Calculations on the hafnium tin oxide HfSnO4 [C2/m] with HSE06+D3(BJ) yield an E_form of -2.4 eV atom⁻¹.
With optB88-vdW, we obtain for the potassium silver carbide KAgC2 [P4/mmm] an E_form of 0.2 eV atom⁻¹.
With WC, we obtain for the niobium vanadium nitride Nb2VN3 [Amm2] (remark: doubtful: it includes the strain energy of another functional's geometry) an E_form of -1.5 eV atom⁻¹.
With DFT (LDA), we obtain for the strontium lanthanum silver arsenide SrLaAg2As2 [P-3m1] (remark: doubtful: it includes the strain energy of another functional's geometry) an E_form of -0.8 eV atom⁻¹.